Simulation summary

We ran r2SCAN on monoclinic Mg6Sn5Bi (No. 12) and found that its near-Fermi-level density of states (DOS, window half-width ≈ 0.4 eV) is 0.378 states/eV per atom.
When the neutral V_Pd defect in rhombohedral Ba2Pd6SiAs (No. 166) (30-atom host supercell) is calculated with r2SCAN, the near-Fermi-level density of states (DOS, window half-width ≈ 0.4 eV) is 0.349 states/eV per atom.
When the neutral Ir_Ga defect (10-fold site) in rhombohedral ScIr2Ga4 (No. 166) (49-atom host supercell) is calculated with PBEsol, the near-Fermi-level density of states (DOS, window half-width ≈ 0.4 eV) is 0.429 states/eV per atom.
When the neutral V_Sn defect in monoclinic AgSn4 (No. 12) (30-atom host supercell) is calculated with LAK, the near-Fermi-level density of states (DOS, window half-width ≈ 0.4 eV) is 0.404 states/eV per atom.
We ran r2SCAN on the P_S defect in rhombohedral Sc4S (No. 166) (1 of 7 replaced) and found that its near-Fermi-level density of states (DOS, window half-width ≈ 0.4 eV) is 1.260 states/eV per atom.
When the neutral Fe_Zr defect in trigonal Zr3FeAl3Si2 (No. 157) (27-atom host supercell) is calculated with LAK (remark: doubtful: the cells may be in different spin or electronic states, so their differences needn't come from the stated change), the near-Fermi-level density of states (DOS, window half-width ≈ 0.4 eV) is 0.443 states/eV per atom, the electron spin polarization in an energy window around EF is 1.40 % and the cell spin magnetic moment is 6.436 Bohr magnetons.
When hexagonal Pt2B (No. 194) is calculated with r2SCAN, the near-Fermi-level density of states (DOS, window half-width ≈ 0.4 eV) is 0.463 states/eV per atom.
We ran v2-sregTM on a neutral Nb vacancy (site 4 of 5) in Nb14VPt (P4/mmm) (32-atom cell) and found that its near-Fermi-level density of states (DOS, window half-width ≈ 0.4 eV) is 1.056 states/eV per atom.
We ran r2SCAN on the Ni_Fe defect (next to 4 Al and 8 Fe) in tetragonal ordered Fe3Ga0.5Al0.5 (No. 123) (16.7% Ni substitution) and found that its near-Fermi-level density of states (DOS, window half-width ≈ 0.4 eV) is 0.511 states/eV per atom, its electron spin polarization in an energy window around EF is -40.12 %, its cell spin magnetic moment is 12.91 Bohr magnetons and its largest local magnetic moment (spin contribution) is 2.701 Bohr magnetons.
When the Rh_Ir defect in tetragonal Rb3IrO4 (No. 139) (1 of 4 replaced) is calculated with PBEsol, the near-Fermi-level density of states (DOS, window half-width ≈ 0.4 eV) is 0.409 states/eV per atom, the electron spin polarization in an energy window around EF is 85.88 %, the cell spin magnetic moment is 8 Bohr magnetons and the largest local magnetic moment (spin contribution) is 0.989 Bohr magnetons.
We ran HSEsol on cubic BaFe4Sb12 (No. 204) and found that its near-Fermi-level density of states (DOS, window half-width ≈ 0.4 eV) is 0.242 states/eV per atom, its electron spin polarization in an energy window around EF is -54.33 % and its largest local magnetic moment (spin contribution) is 1.099 Bohr magnetons.
When the neutral Al_Au defect in rhombohedral Zr2AuAl3 (No. 166) (48-atom host supercell) is calculated with r2SCAN, the near-Fermi-level density of states (DOS, window half-width ≈ 0.4 eV) is 0.631 states/eV per atom.
We ran r2SCAN on Ru3Co3Cu2 (Pmm2) and found that its near-Fermi-level density of states (DOS, window half-width ≈ 0.4 eV) is 0.858 states/eV per atom, its electron spin polarization in an energy window around EF is -6.72 % and its largest local magnetic moment (spin contribution) is 2.064 Bohr magnetons.
We ran MS-B86bl on the Li_Ir defect in A15 V3Ir (1 of 8 replaced) and found that its near-Fermi-level density of states (DOS, window half-width ≈ 0.4 eV) is 0.800 states/eV per atom.
When the neutral Al_Ti defect in tetragonal TiW2Al5 (No. 123) (32-atom host supercell) is calculated with r²SCAN+SOC, the near-Fermi-level density of states (DOS, window half-width ≈ 0.4 eV) is 0.524 states/eV per atom.
We ran PBEsol on the neutral V_Al defect (next to 4 Al, 6 Co and 4 Cu) in tetragonal Co3CuAl2 (No. 99) (24-atom host supercell) and found that its near-Fermi-level density of states (DOS, window half-width ≈ 0.4 eV) is 0.919 states/eV per atom, its electron spin polarization in an energy window around EF is -30.10 % and its largest local magnetic moment (spin contribution) is 1.450 Bohr magnetons.